{"compound": "gaseous MoBr4", "system": "name: molybdenum tetrabromide", "method": "ωB97M-V//ωB97X-D3(BJ)", "remark": "not checked against measurements; unsure, as CCSD(T) disagrees", "VIE [eV]": 8.76}
{"compound": "Si₀.₇₅Ge₀.₂₅(001) 2×1, Cl-covered, strained to Si, −1.0%", "system": "reaction H(g) + Cl* → HCl(g) (abstraction by a radical) at a surface Si atom, surface supercell of 2.36 nm²", "method": "RPBE//r2SCAN+rVV10", "remark": "not checked against measurements; one random arrangement of the alloy", "energy of adsorption before reaction, with negative values for bound states [eV]": 0.08, "overall reaction energy, from separated reactants to separated products [eV]": -0.72, "energy of the adsorbed products relative to the separated reactants, before desorption [eV]": -0.72, "desorption energy of the gaseous product [eV]": -0.01}
{"compound": "MgAl₂O₄ spinel", "space_group": "Fd3̄m", "system": "H in an interstitial position (Hᵢ), Δμi = 0 for all elements, relative to the elemental phases", "method": "r2SCAN with HSE06 band edges", "remark": "a lower state may be missing; not checked against measurements", "energy of defect formation with the Fermi level at the gap centre [eV]": 1.47, "lowest-formation-energy charge state at midgap [e]": 1}
{"compound": "the gas-phase dissociative ionization e⁻ + AlH(SMe) → Al(SMe)⁺ + H + 2 e⁻", "method": "ωB97M-V//ωB97X-D3(BJ)", "remark": "not checked against measurements", "thermochemical onset at 0 K [eV]": 9.89}